RPBE//rev-vdW-DF2 gives the reaction Ru(C2H5)Cp(CO)2* → Ru(C2H5)(CO)2* + (Cp)* on Ru(0001) precovered with 10.1 O per nm² (slab area 1.59 × 10⁻¹⁴ cm² per cell) (remark: a lower path may have been missed; DFT didn't follow the whole path; the reactant is unbound in this method, so this means little) an activation energy from the adsorbed reactant of 0.57 eV.